Simulation summary

Calculations on S substituting for Al at the Σ5 (310)[001] symmetric tilt grain boundary in CsCl-type RhAl (substituting on the most open Al site, one solute atom per 0.84 nm²) with DFT (r2SCAN) (remark: not checked against measurements) yield a solute segregation energy, referenced to a substitutional site in bulk RhAl (negative values favour segregation) of -1.83 eV.